Calculated properties

According to r²SCAN, the neutral V(Ti) defect (site 1 of 2) in ZrTi3O8 in P-4m2, tetragonal (48-atom cell) has a total magnetic moment per cell of 4 μB and a highest spin moment of any atom of 0.818 μB.

At the BEEF-vdW level, the In(Sn) defect (site 2 of 2) in Hf3Sn2S5Se5 in P3m1, trigonal (1 in 6) (remark: doubtful: the moment doesn't fit the electron count, so bands are partly filled on this k-mesh) shows a total magnetic moment per cell of 0.768 μB and a highest spin moment of any atom of 0.131 μB.

According to PBEsol+SOC, B substituting for Ge in orthorhombic MgGeN2 in Pna21 (1 in 8) has a total magnetic moment per cell of 1 μB, a highest spin moment of any atom of 0.278 μB and a highest atom-resolved orbital moment mL in absolute value of 0.001 μB.

At the HSE06 level, the neutral O(i) defect in MnPd14Ag in P4/mmm, tetragonal (32-atom cell) shows a total magnetic moment per cell of 15.72 μB and a highest spin moment of any atom of 4.408 μB.

According to r2SCAN+D3(BJ)-ATM, the neutral V(Zr) defect (site 2 of 2) in Hf3Zr2SSe9 in P3m1, trigonal (45-atom cell) (remark: doubtful: the moment doesn't fit the electron count, so bands are partly filled on this k-mesh) has a total magnetic moment per cell of 2.982 μB and a highest spin moment of any atom of 0.382 μB.

According to N12, the neutral V(Br) defect in cesium manganese bromide in P63/mmc, hexagonal (30-atom cell) (remark: not the ground state) has a total magnetic moment per cell of 29 μB and a highest spin moment of any atom of 4.249 μB.

At the LDA level, the neutral V(K) defect in K2LiSb in Cmcm, orthorhombic (32-atom cell) (remark: doubtful: the moment doesn't fit the electron count, so bands are partly filled on this k-mesh) shows a total magnetic moment per cell of 0.713 μB and a highest spin moment of any atom of 0.211 μB.

At the MS-PBEl level, the As(Ge) defect in YFe2Ge2 in I4/mmm, tetragonal (10% As) (remark: doubtful) shows a total magnetic moment per cell of 8.027 μB.

According to LDA, Bi substituting for Se in Ba2Ag2SeTeF2 in P4mm (1 in 4) (remark: doubtful) has a total magnetic moment per cell of 0.001 μB and a highest spin moment of any atom of 0.000 μB.

According to vdW-DF-cx, the neutral V(P) defect (site 1 of 3) in InAl5P3Sb3 in P3m1, trigonal (48-atom cell) (remark: doubtful) has a total magnetic moment per cell of 0.240 μB and a highest spin moment of any atom of 0.015 μB.

According to r²SCAN, the F(O) defect (site 2 of 3) in AgInSe2O8 in C2/m, monoclinic (1 in 32) has a total magnetic moment per cell of 1 μB and a highest spin moment of any atom of 0.395 μB.

At the r²SCAN level, the Te(Mg) defect in trirutile-type magnesium tantalate (1 in 4) (remark: doubtful: the moment doesn't fit the electron count, so bands are partly filled on this k-mesh) shows a total magnetic moment per cell of 1.63 μB and a highest spin moment of any atom of 0.286 μB.

At the PBEsol level, the neutral Vac(F) defect (next to 1 V) in Rb2VF4 in I4/mmm, tetragonal (28-atom cell) shows a total magnetic moment per cell of 1 μB and a highest spin moment of any atom of 2.442 μB.

At the mTASK level, Zn substituting for Ga in GaAl2B2N5 in Imm2 (1 in 5) shows a total magnetic moment per cell of 0.997 μB and a highest spin moment of any atom of 0.303 μB.

At the r2SCAN+D3(BJ) level, Y substituting for Mo in scheelite-type SrMoO4 in I41/a (25% Y) shows a total magnetic moment per cell of 3 μB and a highest spin moment of any atom of 0.816 μB.

According to r²SCAN, the Ba(Rb) defect in Rb2NiCl5 in I4mm, tetragonal (1 in 8) has a total magnetic moment per cell of 5 μB and a highest spin moment of any atom of 1.281 μB.

At the mTASK level, K-site Ti in cubic perovskite potassium tantalum oxide (1 in 8) (remark: doubtful: the moment doesn't fit the electron count, so bands are partly filled on this k-mesh) shows a total magnetic moment per cell of 1.889 μB and a highest spin moment of any atom of 1.629 μB.

At the LDA level, the Bi(Ti) defect in ilmenite-type nickel titanate (25% Bi) (remark: not the ground state) shows a total magnetic moment per cell of 7 μB and a highest spin moment of any atom of 1.466 μB.

At the rVV10 level, the Sb(Se) defect (site 1 of 2) in Sn3S4Se2 in P3m1, trigonal (1 in 14) shows a total magnetic moment per cell of 0.990 μB and a highest spin moment of any atom of 0.181 μB.

According to r2SCAN+rVV10, a vanadium-for-Mo substitution in calcium molybdate in I41/amd, tetragonal (1 in 6) has a total magnetic moment per cell of 1 μB and a highest spin moment of any atom of 0.237 μB.

According to r²SCAN, the neutral V(P) defect (site 2 of 3) in Ga7P3As2Sb2 in Cm, monoclinic (42-atom cell) (remark: doubtful: the moment doesn't fit the electron count, so bands are partly filled on this k-mesh) has a total magnetic moment per cell of 0.555 μB and a highest spin moment of any atom of 0.049 μB.

According to r2SCAN+D3(BJ), the La(Ba) defect in Ba2ThAg2Se5 in C2/m, monoclinic (1 in 6) (remark: doubtful) has a total magnetic moment per cell of 0.500 μB and a highest spin moment of any atom of 0.075 μB.

According to r2SCAN+D4, the I(S) defect (site 2 of 2) in silicon disulfide in P21/c, monoclinic (1 in 24) has a total magnetic moment per cell of 1 μB and a highest spin moment of any atom of 0.263 μB.

According to r2SCAN+rVV10, a neutral Mn vacancy in Sc2MnNiO6 in P21/c (40-atom cell) (remark: not the ground state) has a total magnetic moment per cell of 13 μB and a highest spin moment of any atom of 2.753 μB.

At the r²SCAN level, the neutral Fe(La) defect in NaLa2FeO6 in R-3, rhombohedral (30-atom cell) shows a total magnetic moment per cell of 14 μB and a highest spin moment of any atom of 3.977 μB.

At the LDA level, the neutral H(i) defect in Ga4Al3P3As4 in Cm, monoclinic (28-atom cell) (remark: doubtful) shows a total magnetic moment per cell of 0.001 μB and a highest spin moment of any atom of 0.000 μB.

According to PBEsol, the neutral V(S) defect (site 3 of 4) in a sheet of Hf2ZrS4Se2 (27-atom cell) (remark: doubtful) has a total magnetic moment per cell of 0.495 μB and a highest spin moment of any atom of 0.042 μB.

According to HSE06, the Te(Al) defect in nickel aluminate in I41/amd, tetragonal (1 in 8) has a total magnetic moment per cell of 7 μB and a highest spin moment of any atom of 1.692 μB.

At the HSE06 level, the Cr(Cd) defect in wurtzite cadmium selenide (1 in 18) shows a total magnetic moment per cell of 4 μB and a highest spin moment of any atom of 3.657 μB.

According to PBEsol, the neutral V(La) defect (site 1 of 2) in SrLa2HfO6 in R3, rhombohedral (40-atom cell) has a total magnetic moment per cell of 3 μB and a highest spin moment of any atom of 0.470 μB.

At the r²SCAN level, the Ga(Se) defect in AuCuSeS3 in P21/m, monoclinic (12.5% Ga) (remark: doubtful: the moment doesn't fit the electron count, so bands are partly filled on this k-mesh) shows a total magnetic moment per cell of 0.500 μB and a highest spin moment of any atom of 0.069 μB.

At the r²SCAN level, the neutral V(Y) defect (14-fold site) in yttrium monoxide in R-3m, rhombohedral (28-atom cell) shows a total magnetic moment per cell of 1 μB and a highest spin moment of any atom of 0.027 μB.